Within HSE06 at r²SCAN's lattice, C on O's site in beta-Ga2O3 (space group C2/m) (charge -2, at a 4-fold site of O, Cs symmetry) is found to have a ⟨d(C–Ga)⟩ over 2 Ga neighbors of the defect C of 1.892 angstrom.